Calculated properties

crystal  system  method  remark  result
amorphous mixed oxide of indium, gallium and zinc in the atomic proportions 4:1:1  In atom (with a share of the trapped electrons; neighbours O at 2.07, 2.10, 2.30 and 2.43 Å; nearest metal Ga at 2.80 Å; 1.67 Å from the defect) at an O vacancy (charge 0; the missing O was bonded to 1 In, 1 Ga and 2 Zn; nearest metals Ga at 1.6 Å, In at 1.7 Å, Zn at 2.4 Å, Zn at 2.5 Å and Zn at 3.5 Å)  HSE06 on r2SCAN geometries  such values missed their lab check, which had only other elements; a learned potential made the glass  quadrupole coupling C_Q of ¹¹⁵In 296 MHz; field-gradient asymmetry η 0.35
amorphous In-Ga-Zn oxide (In:Ga:Zn = 4:2:3)  In atom (bonded to 4 O; 2.71 Å from the defect) at interstitial H (charge +1; as a hydroxyl; nearest metals Zn at 2.4 Å, In at 2.5 Å, Zn at 2.6 Å, In at 2.7 Å and Ga at 3.0 Å)  LAK on r2SCAN geometries  such values missed their lab check, which had only other elements; a learned potential made the glass; the sign means little, as η is near 1  quadrupole coupling C_Q of ¹¹⁵In -223 MHz
a-InZnO (In:Zn = 2:1)  In atom (neighbours O at 2.15, 2.15, 2.22, 2.33 and 2.44 Å; H at 1.91 Å; nearest metal Zn at 3.16 Å; 1.91 Å from the defect) at interstitial H (charge -1; as H on metal; nearest metals In at 1.9 Å, In at 2.1 Å, In at 3.6 Å, In at 3.7 Å and In at 3.8 Å)  HSE06 on r2SCAN geometries  such values missed their lab check, which had only other elements; a learned potential made the glass; usually not the lowest form at this charge  quadrupole coupling C_Q of ¹¹⁵In 261 MHz; field-gradient asymmetry η 0.39
amorphous mixed oxide of indium, gallium and zinc in the atomic proportions 3:2:1  In atom (bonded to 6 O; 3.70 Å from the defect) at an O vacancy (charge +2; the missing O was bonded to 2 In and 1 Ga; nearest metals In at 2.0 Å, In at 2.4 Å, Ga at 2.6 Å, Ga at 3.0 Å and Ga at 3.4 Å)  LAK on r2SCAN geometries  such values missed their lab check, which had only other elements; a learned potential made the glass; the sign means little, as η is near 1  quadrupole coupling C_Q of ¹¹⁵In -167 MHz
underdense amorphous InGaZnO4 of density 5.53 g/cm³  In atom (bonded to 5 O; 2.46 Å from the defect) at an O vacancy (charge +2; the missing O was bonded to 1 In, 1 Ga and 2 Zn; nearest metals Ga at 2.4 Å, In at 2.5 Å, Zn at 2.5 Å, Zn at 2.8 Å and Ga at 3.2 Å)  LAK on r2SCAN geometries  such values missed their lab check, which had only other elements; a learned potential made the glass  quadrupole coupling C_Q of ¹¹⁵In -376 MHz
amorphous mixed oxide of indium, gallium and zinc in the atomic proportions 2:1:1  In atom (bonded to 6 O at 2.09 to 2.40 Å), pristine structure from quench run 3  r2SCAN with semicore states  such values missed their lab check, which had only other elements; a learned potential made the glass  quadrupole coupling C_Q of ¹¹⁵In 257 MHz
amorphous mixed oxide of indium, gallium and zinc in the atomic proportions 1:3:6  In atom (bonded to 5 O; 3.93 Å from the defect) at an O vacancy holding one H (charge +1; as H on metal; the missing O was bonded to 1 Ga and 2 Zn; nearest metals Ga at 1.8 Å, Zn at 1.9 Å, Zn at 2.3 Å, Zn at 2.6 Å and Ga at 3.3 Å)  LAK on r2SCAN geometries  such values missed their lab check, which had only other elements; a learned potential made the glass  quadrupole coupling C_Q of ¹¹⁵In 160 MHz
a-InGaO (In:Ga = 1:1)  In atom (bonded to 4 O and 1 H; to 5 O without the defect; 1.94 Å from the defect) at an O vacancy holding one H (charge +1; as H on metal; the missing O was bonded to 2 In and 1 Ga; nearest metals Ga at 1.7 Å, In at 2.1 Å, In at 2.8 Å, Ga at 3.1 Å and Ga at 3.2 Å)  LAK on r2SCAN geometries  such values missed their lab check, which had only other elements; a learned potential made the glass  quadrupole coupling C_Q of ¹¹⁵In 173 MHz
a-InZnO (In:Zn = 1:1)  In atom (bonded to 5 O at 2.08 to 2.18 Å), pristine structure from quench run 2  HSE06 on r2SCAN geometries  such values missed their lab check, which had only other elements; a learned potential made the glass; the sign means little, as η is near 1  quadrupole coupling C_Q of ¹¹⁵In 192 MHz
amorphous In-Ga-Zn oxide (In:Ga:Zn = 2:1:3)  In atom (with a share of the trapped electrons; neighbours O at 2.05, 2.27, 2.29 and 2.58 Å; nearest metal Zn at 2.59 Å; 4.78 Å from the defect) at an O vacancy holding one H (charge -1; as H on metal; the missing O was bonded to 2 In and 2 Zn; nearest metals Zn at 1.9 Å, In at 1.9 Å, Zn at 2.3 Å, In at 2.6 Å and Zn at 3.7 Å)  DFT-r2SCAN  such values missed their lab check, which had only other elements; a learned potential made the glass; it may ionize in a larger cell; metals trap two of the electrons, and in HSE06 such forms are almost never as stable as charge +1  quadrupole coupling C_Q of ¹¹⁵In -494 MHz; field-gradient asymmetry η 0.45
amorphous mixed oxide of indium, gallium and zinc in the atomic proportions 10:1:1  In atom (bonded to 6 O; 3.65 Å from the defect) at interstitial H (charge -1; as H on metal; nearest metals In at 1.8 Å, In at 2.1 Å, Ga at 2.9 Å, In at 3.6 Å and In at 3.7 Å)  DFT-r2SCAN  such values missed their lab check, which had only other elements; a learned potential made the glass; usually not the lowest form at this charge; the sign means little, as η is near 1  quadrupole coupling C_Q of ¹¹⁵In 72 MHz; field-gradient asymmetry η 0.96
amorphous In-Ga-Zn oxide (In:Ga:Zn = 1:1:2)  In atom (bonded to 6 O; 3.95 Å from the defect) at an O vacancy (charge +2; the missing O was bonded to 3 In and 1 Zn; nearest metals In at 2.1 Å, In at 2.2 Å, Zn at 2.4 Å, In at 2.8 Å and Zn at 3.5 Å)  HSE06 on r2SCAN geometries  such values missed their lab check, which had only other elements; a learned potential made the glass; includes a lasting rearrangement of the glass  quadrupole coupling C_Q of ¹¹⁵In -66 MHz